| compound | space group | system | functional | remark | result |
|---|---|---|---|---|---|
| BiHg2Br | R-3m | - | PBE | - | density of states within about 0.2 eV of the Fermi level 0.472 states/eV per atom; mean Fermi velocity 5.714 10⁵ m/s |
| ZrPbN2 | P3m1 | under 4.5 GPa pressure | PBE+D3(BJ) | - | lattice constant a 3.474 Å; lattice constant c 6.892 Å; density 7.525 g/cm³; mean distance to the nearest neighbour 2.112 Å; shortest distance from Zr to its first shell of neighbours 2.024 Å; longest distance from Zr to its first shell of neighbours 2.072 Å |
| Sc2Ge2Se5 | P-3m1 | - | GLLB-SC | - | computed smallest direct gap 1.419 eV |
| CdKF3 | Pm-3m | lattice parameters set to KZnF3 values | GW (G0W0@PBE) | - | computed smallest direct gap 9.433 eV |
| ZnHgS2 | P3m1 | - | PBE | - | lowest optical phonon at the zone centre (negative if imaginary) 69.40 cm⁻¹ |
| Sn2GeC | P-4m2 | biaxial ε∥ = +1%, (001) plane | rSCAN | doubtful | density of states within about 0.2 eV of the Fermi level 0.086 states/eV per atom |
| NbSrO3 | Pm-3m | - | LDA | doubtful | lowest optical phonon at the zone centre (negative if imaginary) 95.35 cm⁻¹ |
| Ni2FeMn | C2/m | uniaxially strained by +1% along [100] | MACE-MPA-0 (machine-learned potential) | not the ground state | volume 11.5 Å³ per atom |